Computed values

compound; space group; functional; result
Na2LaO2; P-3m1; r²SCAN+rVV10; bulk modulus B0 38 GPa
Nb2ON2F; Cmmm; r²SCAN; "reflectance contrast between polarisations at 633 nm 10 points; average interband ε2 from 800 to 2500 nm 5.7; mean absorption cross section per unit volume of a small sphere in water at wavelengths from 700 to 1350 nm 22.9 μm² per μm³; mean absorption cross section per unit volume of a small sphere in water at wavelengths from 400 to 700 nm 9.9 μm² per μm³"